Calculated properties

Calculations on the (110) Pb$_5$S$_4$Te surface (#87) (20.1 Å thin film) with DFT (PBEsol) yield a surface energy of 0.35 J/m2.

With DFT (PBE), we obtain for Fe substituting for Co (7-fold site) in Co9S8 (I4/mmm) (1 in 18) (remark: doubtful) a density of states within about 0.4 eV of the Fermi level of 0.471 states/eV per atom.

With DFT (PBE), we obtain for the (10$\bar{1}$0) iron monoantimonide surface (#194) (13.7 Å thin film) (remark: doubtful: it includes the strain energy of another functional's geometry) a surface energy of 1.14 J/m2.

With DFT (PBEsol), we obtain for an antimony substitutional on tungsten in WMoN$_2$ (#194) (doped with 12.5% antimony) a lattice constant a of 2.861 Å, a lattice constant c of 11.47 Å, a mean distance from the doped site to its 6 nearest neighbours of 2.301 Å and a change in volume per atom of 2.269 %.

With DFT (PBE), we obtain for a zinc substitutional on indium in InAl$_2$N$_2$As (#119) (site fraction 1/5) a density of states within about 0.4 eV of the Fermi level of 0.175 states/eV per atom.

Calculations on a neutral O interstitial in ZnIn2Se4 (I-4) (under -1% of biaxial strain in the (001) plane, 35-atom cell) with DFT (PBE) yield a largest shift of a host atom of 0.512 Å.

With r2SCAN+D3(BJ), we obtain for the neutral cadmium vacancy in wurtzite cadmium(II) telluride (36-atom host supercell, Te-rich regime) (remark: doubtful: it includes the strain energy of another functional's geometry) a defect formation energy of 1.76 eV.

Calculations on the neutral silicon vacancy (site 2 of 4) in GeSi$_2$ (#12) (36-atom host supercell, Si-rich regime) with DFT (PBE) yield a defect formation energy of 2.54 eV.

Calculations on the (111) fluorite-type nickel disilicide surface (9.3 Å thin film) with DFT (PBEsol) yield a mean distance to the nearest neighbour of 2.305 Å, a distance between the film's outermost nuclei of 7.513 Å and a shortest distance between two atoms of 2.294 Å.

Calculations on the (11-20) surface of Sn2CGe (P3m1) (3.9 Å film) with DFT (PBE) yield a surface energy of 0.36 J/m2.

With DFT (PBEsol), we obtain for the (010) FePdNi surface (#44) (3.5 Å thin film) a net moment of 1.42 μB/atom.

Calculations on CoNiGeSi (#4) with DFT (PBE) yield a shortest distance between two atoms of 2.320 Å.

With DFT-LDA, we obtain for the (110) SnSi$_2$ surface (#141) (3.5 Å thin film) a density of states within about 0.2 eV of the Fermi level of 0.546 states/eV per atom.

With r2SCAN+rVV10, we obtain for an isolated sheet of HfZrSe$_3$Te (#6) (2-layer) a work function of 5.10 eV.

With r2SCAN meta-GGA, we obtain for the (11$\bar{2}$0) CdHg$_2$SeTe$_2$ surface (#156) (9.2 Å thin film) an electron affinity of 4.20 eV.

With DFT (PBE), we obtain for an indium substitutional on cadmium in CdZnAl$_4$O$_8$ (#216) (site fraction 1/4) (remark: doubtful) a net spin moment of the cell of 0.405 μB and a largest spin moment on one atom of 0.046 μB.

With TPSS, we obtain for a tellurium substitutional on selenium in TiSnS$_3$Se (#156) (site fraction 1/4) (remark: doubtful: it includes the strain energy of another functional's geometry) a substitution energy of 0.50 eV.

Calculations on SnGe$_2$O$_6$ (#15) with r2SCAN meta-GGA yield a density of 4.981 g/cm³, a mean distance to the nearest neighbour of 1.773 Å, a lattice constant a of 9.998 Å, a lattice constant b of 9.079 Å, a lattice constant c of 5.614 Å and a β of the conventional cell of 109.6 °.

With r2SCAN meta-GGA, we obtain for a bismuth substitutional on tin in chalcopyrite zinc tin diphosphide (site fraction 1/8) (remark: doubtful) a net spin moment of the cell of 0.110 μB and a largest spin moment on one atom of 0.012 μB.

With DFT (PBEsol), we obtain for a (001) film of ZrC (about 9 Å thick, with Mo for the outermost Zr) a mean distance to the nearest neighbour of 2.110 Å, a height between the outermost atoms of 6.744 Å and a distance from a replaced site to the nearest atom of the rest of the film of 1.961 Å.

Calculations on Al$_5$InAs$_2$P$_4$ (#1) with DFT (PBE) (remark: doubtful: it includes the strain energy of another functional's geometry) yield an energy of formation of -0.52 eV/atom.

With RPBE, we obtain for the neutral silver vacancy in TiAgAl$_2$ (#123) (pure-element reservoirs, 32-atom supercell) (remark: doubtful: it includes the strain energy of another functional's geometry) a defect formation energy of 0.28 eV.

Calculations on Zn3Ga2O6 (Cm) with DFT-LDA yield a volume of 10.9 Å³/atom.

With WC, we obtain for a neutral vanadium antisite on the nickel site in VNiSi (#216) (24 atoms per supercell) a net spin moment of the cell of 2.741 μB and a largest spin moment on one atom of 0.658 μB.

Calculations on a neutral Al-on-Ga antisite in Na2GaAlO4 (Pc) (32-atom cell, from the pure elements) with DFT-LDA (remark: doubtful: it includes the strain energy of another functional's geometry) yield a defect formation energy of -2.92 eV.

Calculations on the neutral carbon vacancy in Ti$_2$CN (#123) (pure-element reservoirs, 32-atom supercell) with MACE-MPA-0 (machine-learned potential) yield a defect formation energy of 0.98 eV.

Calculations on Al$_4$PSbAs$_2$ (#6) with DFT (PBEsol) yield a density of 3.594 g/cm³, a mean distance to the nearest neighbour of 2.447 Å, a lattice constant a of 5.739 Å, a lattice constant b of 4.063 Å, a lattice constant c of 8.135 Å and a β of the conventional cell of 90.03 °.

Calculations on neutral interstitial hydrogen in Zr$_4$WC$_5$ (#166) (pure-element reservoirs, 30-atom supercell) with DFT (PBEsol) yield a defect formation energy of 0.54 eV.

With PET-OMAD-S (machine-learned potential), we obtain for the neutral germanium self-interstitial in Ge$_3$Si$_3$N$_8$ (#174) (pure-element reservoirs, 28-atom supercell) a defect formation energy of 4.23 eV.

Calculations on a film with its surfaces parallel to the (100) planes of nickel diantimonide (film thickness ~10 Å) with DFT (PBE) yield a lattice constant a of 3.896 Å, a lattice constant b of 6.369 Å, a mean distance to the nearest neighbour of 2.502 Å and a height between the outermost atoms of 9.972 Å.

Calculations on the neutral nitrogen vacancy (next to 3 Al and 1 Sc) in ScAlN$_2$ (#156) (pure-element reservoirs, 36-atom supercell) with MACE-MPA-0 (machine-learned potential) yield a defect formation energy of 4.44 eV.

Calculations on InGaSSe (#160) with SevenNet-0+D3(BJ) (machine-learned potential) (remark: without LO-TO splitting) yield a top optical phonon of 291 cm-1.